Simulation summary

crystal; space group; case; functional; strain ε at the optimal simple lattice match with AlN(0001) [%]; misfit strain for the best symmetry-preserving match to AlN(0001) [%]; misfit strain ε on the AlN(0001) substrate (optimal simple match with symmetry preserved) [%]; MCIA on AlN(0001) (mismatch ≤ 2%) [Å²]
Hf5ZnB8; R-3m, no. 166; substrate: AlN(0001); r2SCAN; 1.0; 1.0; 1.0; 8